We ran r²SCAN on Re substituting for Ta in rock-salt TaC (Fm-3m) (1 in 16) and found that its unit-cell edge length a is 4.453 angstrom, its average distance from the dopant site to its 6 nearest neighbors is 2.226 angstrom and its ΔV/V (per-atom volumes) is -0.619 %.
We ran BEEF-vdW on AlPt5Mg4 (P4/mmm, #123) and found that its density of electronic states g(E) within roughly 0.4 eV on either side of the Fermi level is 0.250 states/eV per atom.
We ran PBEsol on BiMgS2Br (100) (C2/m, #12) (12.6 Å thick) and found that its ionization potential is 5.24 eV.
When neutral antisite nickel on the silicon sublattice (Ni_{Si}) in Ni6BSi2 (P31m, #157) (27-atom supercell) is calculated with PBEsol, the density of electronic states g(E) within roughly 0.4 eV on either side of the Fermi level is 0.659 states/eV per atom.
When AgAl3As2Se2 (P-4m2) is calculated with HSE06, the formation energy from the elements is -0.68 eV atom⁻¹.
When Ag2Sr3 (R-3, #148) is calculated with HISS, the density of electronic states g(E) within roughly 0.4 eV on either side of the Fermi level is 0.618 states/eV per atom.
When a tantalum atom occupying a titanium lattice site (Ta_{Ti}) in GaTi2C MAX phase (sublattice concentration 1/16) is calculated with r²SCAN, the unit-cell edge length a is 3.073 angstrom, the unit-cell edge length c is 13.35 angstrom, the average distance from the dopant site to its 3 nearest neighbors is 2.133 angstrom and the ΔV/V (per-atom volumes) is 0.264 %.
We ran TASK on MgBa2F6 (P-3m1, #164) and found that its calculated largest energy gap near the Fermi level is 9.686 eV and its calculated HOMO-LUMO energy gap ΔEHL is 9.686 eV.
When a rhodium atom occupying a cobalt lattice site (Rh_{Co}) in CoMgGe (P4/nmm, #129) (sublattice concentration 1/8) is calculated with r²SCAN, the energy of substitution is -0.94 eV.
When the (100) surface of Hf4TiN5 (I4/m) (14.1 Å film) is calculated with HSE06, the calculated energy gap is 0.00 eV.
We ran LDA on Mg2SrH6 (P4/mmm, #123) and found that its calculated largest energy gap near the Fermi level is 2.366 eV and its calculated HOMO-LUMO energy gap ΔEHL is 2.366 eV.
When HfAs (001) (Cmcm, #63) (4.4 Å thick) is calculated with BEEF-vdW, the specific surface energy is 1.30 J/m^2.
In the lab, KTaO3 (Pm-3m) shows a bulk modulus of 235 GPa (cubic perovskite, adiabatic). When KTO (Pm-3m, #221) is calculated with HSE06, the bulk elastic modulus is 214 GPa.
When CdSbI (P21/m, #11) is calculated with rVV10, the average interlayer distance d is 10.70 angstrom.
We ran HSE06 on neutral boron at an interstitial site (B_{i}) in Ni2IrHf5 (Fmmm, #69) (32-atom supercell) and found that its density of electronic states g(E) within roughly 0.4 eV on either side of the Fermi level is 0.614 states/eV per atom.
We ran HSE12s on V2Zr (P63/mmc, #194) and found that its density of electronic states g(E) within roughly 0.4 eV on either side of the Fermi level is 1.399 states/eV per atom.
When a neutral sulfur vacancy (V_{S}) (site 3 of 3) in Mo2S3Te (P2/m, #10) (24-site supercell, all Δμ = 0 relative to the elemental phases) is calculated with HSE06+D3(BJ) (remark: doubtful: it includes the strain energy of another functional's geometry), the formation energy E_f is 3.86 eV.
We ran LDA on ScNi5Ga7 (Imm2) (remark: doubtful: the average over energy may be far from the value at the Fermi level itself, and can even change the other way) and found that its density of electronic states g(E) within roughly 0.4 eV on either side of the Fermi level is 0.511 states/eV per atom.
When Cs3SbTe3 (R3m, #160) is calculated with r²SCAN, the mean atomic volume is 48.6 Å³/atom.
We ran HSE06 on Pb4Cd3TeS2Se4 (Cm) (remark: doubtful: the cells may differ in a second way, such as a distortion that only some of them made, so their differences needn't come from the stated change) and found that its calculated energy gap is 1.00 eV.
When neutral antisite germanium on the selenium sublattice (Ge_{Se}) (site 1 of 4) in LaKGeSe4 (P21, #4) (28-site supercell, all Δμ = 0 relative to the elemental phases) is calculated with HSE06 (remark: doubtful: it includes the strain energy of another functional's geometry), the formation energy E_f is 3.35 eV.
We ran HSE06 on a neutral Se vacancy (site 4 of 4) in ZnIn3AsSe4 (P1) (36-atom cell, from the pure elements) and found that its formation energy E_f is 2.23 eV.
When hafnium germanate (101) (I41/a, #88) (4.4 Å thick) is calculated with PBEsol, the calculated minimum vertical band gap is 3.648 eV.
We ran PBEsol on V2Gd5O12 (C2, #5) and found that its unit-cell edge length a is 12.20 angstrom, its cell length b is 5.763 angstrom and its unit-cell edge length c is 7.347 angstrom.
When a neutral chromium vacancy (V_{Cr}) in SnCrO2 (R-3m, #166) (28-atom supercell) is calculated with r²SCAN, the density of electronic states g(E) within roughly 0.4 eV on either side of the Fermi level is 0.276 states/eV per atom, the spin polarization near the Fermi level is 64.88 %, the total spin magnetic moment of the cell is 16.17 μB and the largest on-site spin moment is 2.437 μB.
We ran r²SCAN on the (10-10) surface of Mn5Rh (P-62m) (11.3 Å film) and found that its density of electronic states g(E) within roughly 0.2 eV on either side of the Fermi level is 1.204 states/eV per atom.
We ran EV93 on SnSrRb2Te4 (100) (I-42m, #121) (13.0 Å thick) and found that its ionization potential is 5.01 eV.
We ran M11 on SiSn (Pmm2) and found that its calculated largest energy gap near the Fermi level is 5.148 eV and its calculated HOMO-LUMO energy gap ΔEHL is 5.148 eV.
When In4Rh8Ca3Ba (R-3m, #166) is calculated with r²SCAN, the density of electronic states g(E) within roughly 0.4 eV on either side of the Fermi level is 0.714 states/eV per atom and the ΔE_mix vs. R-3m BaRh2In and R-3m CaRh2In is 9.258 meV per atom.
When potassium calcium bromide (0001) (R-3, #148) (14.3 Å thick) is calculated with r²SCAN, the ionization potential is 7.89 eV.
When NpLiNa3O5 (Cm, #8) is calculated with MACE-MPA-0 (machine-learned potential), the formation energy from the elements is -2.40 eV atom⁻¹.
We ran MACE-MPA-0 (machine-learned potential) on Sn2ZnPdSr (P4/nmm, #129) and found that its mean atomic volume is 24.3 Å³/atom.